Simulation summary

| compound | space group | case | method | remark | band gap (at r2SCAN's highest stress) [eV] |
|---|---|---|---|---|---|
| hexagonal SiC | P6₃mc | wurtzite phase, under uniaxial tensile stress in the [21̄1̄0] direction | HSE06 on r2SCAN geometries | on a coarse k-mesh that may miss the band edges | 0.00 |